Computed values

Calculations on a S–vacancy defect pair (S_N–Vac_B) in boron nitride (BN) in No. 216 (charge +1, spin 1/2, about Cs symmetry, nucleus: B with 4 N at 1.55 to 1.58 Å, 1.55 Å from the atom with the most spin, mean of 2 alike) with r2SCAN on HSE06 geometries (remark: may be spin-contaminated) yield an e²qQ/h for ¹¹B of 0.32 MHz and a net spin within the atom's Voronoi cell of -0.005 electrons.